At the r2SCAN meta-GGA level, Cu4IrO4 (I4/mmm, #139) shows a density of 7.26 g/cm³, an energy above competing phases of 276 meV/atom, a cohesive energy of 4.19 eV/atom and a states at Fermi level of 0.39 per eV per atom.
According to r2SCANh, Na2MgMn2P2H2 (I4/mmm, #139) has a band gap by r2SCANh of 1.34 eV and an excess of the least direct gap over the band gap by r2SCANh of 0.74 eV.
At the r2SCAN+rVV10 level, Bi2GeSe5 (P-3m1, #164) shows a volume of 28.9 Å³/atom.
At the HSE06 hybrid DFT level, Ba3Sr6La6Al6Re4O35 (Immm) (remark: the magnetic order is undecided) shows a largest atomic moment of 1.32 μB, a magnetisation of 0.00 T and a lead of parallel spins over the best other order of -189 meV per magnetic atom.
According to r2SCAN meta-GGA, Sr3Mo2Al3 (Pmmn, #59) has a volume of 29.3 Å³/atom.
According to r2SCAN meta-GGA, γ-Li3PO4 has a net moment of 0.00 μB/atom.
According to r2SCAN meta-GGA, MgPtGa (P63/mmc) has an energy of formation of -0.73 eV/atom.
At the r2SCAN+rVV10 level, In2SbTe5 (C2/m, #12) shows a volume of 32.0 Å³/atom.